Simulation summary

Q: What does r2SCAN give for copper(I) sulfate (C2/c)?
A: The average volume per atom is 13.0 Å3/atom.

Task: estimate the r2SCAN result for Pd2SiSr2 (Fdd2).
Answer: Sr 4d projected DOS at the Fermi level (states/eV per Sr atom) 0.12, Pd 4d projected DOS at the Fermi level (states/eV per Pd atom) 0.049 and Si 3p projected DOS at the Fermi level (states/eV per Si atom) 0.13

Task: estimate the HSE06 result for GaPSe4 (P-42c).
Answer: calculated Eg 2.32 eV

Task: estimate the r²SCAN+rVV10 result for Ag2AuRbS2 (C2/m).
Answer: shear modulus 9.9 GPa, elastic modulus 25.2 GPa, Poisson's ratio 0.28, density ρ 5.88 g/cm^3, incompressibility K 15.5 GPa and universal anisotropy index A^U 2.6

Task: estimate the r2SCAN result for GaV4N2S (P-6m2).
Answer: Fermi-level density of states 0.67 per eV per atom

Q: What does r²SCAN+U give for Ba3Cu4O20SrY8 (Pm)?
A: The net spin moment is 0.00 Bohr magnetons per atom.

Q: What does r2SCAN give for Ba3Ti2O7 (Fmm2)?
A: The electron effective mass along [001] is 0.69 mₑ and the electron effective mass along the a axis is 1.1 mₑ.

Q: What does r2SCAN give for Ag2AlAu4Ba2 (I4/mmm)?
A: The CIE L* is 78, the CIELAB a* (+ red, − green) is 1, the b* coordinate in CIELAB colour space is 1 and the CIELAB chroma C* is 1.

Task: estimate the r2SCAN result for Pd4SiY (Cmmm).
Answer: mean Y Bader volume 15.2 Å³, mean Pd Bader volume 18.2 Å³ and mean Si Bader volume 13.6 Å³

Task: estimate the HSE06 result for F7Sr2V (P21/c).
Answer: calculated Eg 4.44 eV

Task: estimate the r2SCAN result for Mn2Ru4GaGe (R-3m).
Answer: Mn 3d projected DOS at the Fermi level (states/eV per Mn atom) 0.55, Ru 4d projected DOS at the Fermi level (states/eV per Ru atom) 0.73, Ga 4s projected DOS at the Fermi level (states/eV per Ga atom) 0.012, Ga 4p projected DOS at the Fermi level (states/eV per Ga atom) 0.068, Ge 4s projected DOS at the Fermi level (states/eV per Ge atom) 0.010 and Ge 4p projected DOS at the Fermi level (states/eV per Ge atom) 0.061

Q: What does r²SCAN+U give for CaMnSi2O6 (C2/c)?
A: The magnitude of CQ(Mn) is 11.7 MHz, the highest ν_NQR(Mn) is 3.50 MHz, the Si-site Vzz is -4.56 ×10²¹ V/m² and the ηQ(Si) is 0.49.

Q: What does r2SCAN give for N4NbSc2Ti (P2/m)?
A: The shortest Ti–N bond length is 2.16 Å, the shortest Nb–N bond length is 2.18 Å and the shortest Sc–N bond length is 2.21 Å.

Task: estimate the r2SCAN result for GeO5RuSr (C2/c).
Answer: shortest Ge–O bond length 1.76 Å, shortest Ru–O bond length 1.86 Å and shortest Sr–O bond length 2.49 Å

Q: What does r²SCAN+U+rVV10 shifted to the HSE06 gap give for BaMnBr6 (C2/c)?
A: The calculated offset of the absorption onset above the band gap is 0.12 eV, the threshold energy for direct absorption of 10 per micrometer is 1.23 eV, the α_direct at λ = 589 nm is 20 per μm and the ideal solar cell efficiency η (thickness L = 0.5 μm, direct absorption) is 23.9 %.

Q: What does r2SCAN give for aluminum oxyfluoride (P41212)?
A: The mean Al Bader volume is 3.3 Å³, the mean O Bader volume is 14.5 Å³ and the mean F Bader volume is 12.5 Å³.